Calculated properties

- ScInS2 (P6_3/mmc, #194): AM05 (remark: doubtful: it includes the strain energy of another functional's geometry) formation energy -1.34 eV/atom
- TaNb2Se3 (R32, #155): HSE volume 17.3 Å³/atom
- Ge3Si2C (I-4m2), (100) surface, 7.4 Å film, hydrogen-capped: GGA-PBEsol calculated smallest direct gap 0.298 eV
- Hf3Ta2C5 (C2/m, #12), Va_Hf^0 defect (site 1 of 2), 30-site supercell, all Δμ = 0 relative to the elemental phases: HSE (remark: doubtful: it includes the strain energy of another functional's geometry) formation energy 6.87 eV
- Ta2Ru3Pd3 (Pmmm), Zn substituting for Pd (next to 2 Pd, 6 Ru and 4 Ta), 1 in 12: PET-OMat-S (machine-learned potential) substitution energy 0.20 eV
- ZrVSb, (100)-oriented film, with a thickness of about 8 Å, orientation given in the ordered crystal's own axes: r²SCAN calculated band gap 0.00 eV
- Pt2Cu (Pnma): HSE (remark: doubtful: it includes the strain energy of another functional's geometry) formation energy -0.17 eV/atom
- M-TbTaO4 (010) surface, 10.9 Å thick film: GGA-PBEsol largest spin moment on one atom 5.872 μB